{"compound": "Ge2C3", "space_group": "C2/m", "method": "DFT (r2SCAN)", "theoretical smallest direct gap [eV]": 0.832}
{"compound": "SrPb3Zr2S4Te4", "space_group": "Amm2", "system": "keeping the Ba3SrZr2S4Te4 lattice", "method": "DFT (r2SCAN)", "remark": "doubtful: a control may not isolate what it is meant to, or may not be quite as described", "theoretical smallest direct gap [eV]": 0.863}
{"compound": "Sn4H8N2S2", "space_group": "C2/c", "system": "biaxial ε∥ = -1%, (001) plane", "method": "DSH", "theoretical smallest direct gap [eV]": 3.645}
{"compound": "C6H12N3OP", "space_group": "R3m", "method": "rVV10", "theoretical smallest direct gap [eV]": 3.965}
{"compound": "BaRhO6I", "space_group": "P312", "system": "under 15 GPa", "method": "DD-r2SCANH", "theoretical smallest direct gap [eV]": 4.914}
{"compound": "AgAu2AsS4", "space_group": "Pmn21", "method": "DFT (r2SCAN)", "theoretical smallest direct gap [eV]": 1.216}
{"compound": "indium aluminum chloride (InAlCl6)", "space_group": "C2", "method": "RS-DDH", "theoretical smallest direct gap [eV]": 6.647}
{"compound": "GaAl2BN4", "space_group": "P2/m", "method": "DFT (PBEsol)", "theoretical smallest direct gap [eV]": 2.288}
{"compound": "C15H10O2", "space_group": "P-1", "system": "under 0.5 GPa", "method": "GW (G₀W₀@r2SCAN)", "theoretical smallest direct gap [eV]": 3.488}
{"compound": "Pb3F4Br2", "space_group": "P-3m1", "method": "vdW-DF-cx", "theoretical smallest direct gap [eV]": 3.573}
{"compound": "Au2GeSe3", "space_group": "Cmc21", "method": "hybrid DFT (HSE06)", "theoretical smallest direct gap [eV]": 1.773}
{"compound": "magnesium tin selenide (Mg2SnSe4)", "space_group": "Fd-3m", "system": "biaxial ε∥ = -0.8%, (001) plane", "method": "hybrid DFT (HSE06)", "theoretical smallest direct gap [eV]": 0.512, "energy relative to the unstrained cell [meV/atom]": 0.785, "mean in-plane stress, positive in tension [GPa]": -0.597}
{"compound": "copper cadmium gallium sulfide (CuCd2GaS4)", "space_group": "Pmn21", "method": "evGW@r2SCAN", "theoretical smallest direct gap [eV]": 1.649, "median energy of the optical transitions [eV]": 6.531}
{"compound": "C4Se6", "space_group": "P21/c", "method": "DD-RSH-CAM+SOC", "theoretical smallest direct gap [eV]": 2.149, "median energy of the optical transitions [eV]": 5.216}
{"compound": "magnesium zirconium tin oxide (Mg2ZrSnO6)", "space_group": "R3", "method": "DFT (r2SCAN)", "theoretical smallest direct gap [eV]": 4.858}
{"compound": "C22H24S2", "space_group": "P-1", "system": "under 3 GPa", "method": "M08-SO", "theoretical smallest direct gap [eV]": 5.563}
{"compound": "Ag2O3 (silver sesquioxide)", "space_group": "Fdd2", "system": "biaxial ε∥ = -2%, (100) plane", "method": "GW (G₀W₀@HSE06)", "theoretical smallest direct gap [eV]": 2.050}
{"compound": "CBr3F3Ge", "space_group": "C2/m", "system": "under 1 GPa", "method": "ωB97X", "theoretical smallest direct gap [eV]": 9.680}
{"compound": "InGeTe3", "space_group": "P-31m", "system": "(0001) biaxial strain, ε∥ = +1%, ε⊥ = 0", "method": "DFT-LDA", "theoretical smallest direct gap [eV]": 0.448}
{"compound": "BaBe2CdB2O6F2", "space_group": "P-3", "method": "hybrid DFT (HSE06)", "theoretical smallest direct gap [eV]": 6.562}
{"compound": "CSe2 (carbon diselenide)", "space_group": "P42/mnm", "system": "under 4 GPa", "method": "r2SCAN0", "theoretical smallest direct gap [eV]": 3.170}
{"compound": "magnesium cadmium mercury telluride (MgCd3Hg2Te6)", "space_group": "C2", "method": "optB86b-vdW", "theoretical smallest direct gap [eV]": 0.366}
{"compound": "ScGaInAlN4", "space_group": "Pm", "method": "AK13", "theoretical smallest direct gap [eV]": 2.533}
{"compound": "LuGaH4F2", "space_group": "I4/mmm", "method": "HSE12s", "theoretical smallest direct gap [eV]": 4.533}